Computed values

Calculations on the Ta interstitial in m-HfO2 with HSE yield a transition level ε(5+/4+) measured from the VBM of 2.14 eV, a transition level ε(5+/4+) measured down from the CBM of 3.57 eV, a transition level ε(4+/3+) measured from the VBM of 3.02 eV, a transition level ε(4+/3+) measured down from the CBM of 2.70 eV, a transition level ε(3+/2+) measured from the VBM of 3.27 eV and a transition level ε(3+/2+) measured down from the CBM of 2.45 eV.